{"formula": "monoclinic ordered W0.75Mo0.25Se0.5Te1.5", "sg": "Pm", "case": "-4.5% biaxial strain in the (001) plane, other dimensions held", "xc": "rev-vdW-DF2", "density of states within about 0.4 eV of the Fermi energy [states/eV per atom]": 0.316, "strain-induced change in total energy [meV atom⁻¹]": 67.23, "mean in-plane stress (negative in compression) [GPa]": -10.60}
{"formula": "trigonal Mg3Si2GeP6", "sg": "P31m", "xc": "DFT (PBEsol)", "density of states within about 0.4 eV of the Fermi energy [states/eV per atom]": 0.262}
{"formula": "ZrMoMnOs", "sg": "I-4m2", "xc": "DFT (PBE)", "density of states within about 0.4 eV of the Fermi energy [states/eV per atom]": 0.929, "largest local spin magnetic moment μ_spin [Bohr magnetons]": 1.537}
{"formula": "orthorhombic TaW2MoSe8 (tantalum tungsten molybdenum selenide)", "sg": "Pmm2", "case": "-1% biaxial strain in the (010) plane", "xc": "PBE+D3(BJ)", "remark": "doubtful", "density of states within about 0.4 eV of the Fermi energy [states/eV per atom]": 0.266}